Calculated properties

r²SCAN run on chlorothionite K₂Cu(SO₄)Cl₂ finished: me* = 15.00 mₑ
r2SCAN+rVV10 run on rhombohedral magnesium thioaluminate (space group R3̄m) finished: me* = 0.48 mₑ